DFT results

When K2TiTeO6 (Fm-3m) (on the lattice of K2HfTeO6) is calculated with RS-DDH, the calculated band-gap energy is 2.61 eV.
When ordered CsNa0.5Li0.5Te (P-4m2) is calculated with r2SCAN, the calculated band-gap energy is 2.78 eV.
When CdAu2GeTe4 (I-42m) is calculated with HSE06, the calculated band-gap energy is 0.00 eV.
We ran r2SCAN on InSc2BN4 (Pm) and found that its calculated band-gap energy is 1.38 eV.
We ran AK13 on CaK2H3F (Immm) (biaxial ε∥ = -0.5%, (001) plane) and found that its calculated band-gap energy is 6.17 eV.
We ran PBEsol+DMFT on Ti2HfB6 (P6/mmm) and found that its calculated band-gap energy is 0.00 eV.
When NbPtAl2 (P4/mmm) (+1.5% uniaxial strain along [001], other dimensions held) is calculated with MN15-L, the calculated band-gap energy is 0.00 eV.
We ran HISS on FeTa5 (Cmmm) and found that its calculated band-gap energy is 0.00 eV.
We ran r2SCAN+D3(BJ) on Al2InPAs2 (I-4m2) (constrained to the GaAl2PAs2 lattice) and found that its calculated band-gap energy is 1.59 eV.
When Sn3S3Se2Te (R3) is calculated with rVV10, the calculated band-gap energy is 0.21 eV.
When ordered Mg0.75Zn0.25Se (Amm2) (biaxial ε∥ = -1%, (010) plane) is calculated with DD-r2SCANH, the calculated band-gap energy is 4.06 eV.
When Sn3TeSe8 (R-3m) is calculated with HSE06+D3(BJ) (remark: doubtful: the gap is so narrow that the bands may be crossed or inverted), the calculated band-gap energy is 0.08 eV.
When ordered Sn0.25Si1.25Ge0.5C (P3m1) is calculated with HSE06, the calculated band-gap energy is 0.00 eV.
When L12 Pd3Ti (Pm-3m) (biaxial ε∥ = -0.75%, (111) plane) is calculated with AM05, the calculated band-gap energy is 0.00 eV.
We ran r2SCAN on Ge2MnSe4 (R-3m) (at 2 GPa) and found that its calculated band-gap energy is 0.00 eV.
When ilmenite-type sodium niobate (biaxial ε∥ = +2%, (0001) plane) is calculated with PBEsol, the calculated band-gap energy is 3.99 eV. When unstrained NaNbO3 (Pbcm) is measured, the band gap is 3.4 eV (approximate typical value).
We ran LDA on Mg2CdZnSe4 (Cm) and found that its calculated band-gap energy is 1.35 eV.
We ran N12-SX on ordered InTa0.5Nb0.5O4 (P2) (biaxial ε∥ = +0.75%, (010) plane) and found that its calculated band-gap energy is 5.08 eV.
When Pb3Si4Ge7 (R3m) is calculated with HSE06, the calculated band-gap energy is 0.00 eV.
We ran HSE06 on ordered Mg0.75Zn0.25O (P3m1) (biaxial ε∥ = -0.75%, (0001) plane) and found that its calculated band-gap energy is 3.86 eV.
We ran HSE06 on Y2ZrP3 (I4/mmm) (-1% biaxial strain in the (001) plane) and found that its calculated band-gap energy is 0.00 eV.
We ran AM05 on ordered PbS0.8Se0.2 (C2/m) and found that its calculated band-gap energy is 0.39 eV.
We ran r2SCAN on Ag2Sb2SeS5 (Cm) and found that its calculated band-gap energy is 0.00 eV.
We ran HSE03 on InLa2N (P6_3/mmc) and found that its calculated band-gap energy is 0.00 eV.